AgLi$_2$F$_6$ (P2$_1$/c)
functional: DFT-HSE06
computed min. direct gap: 2.25 eV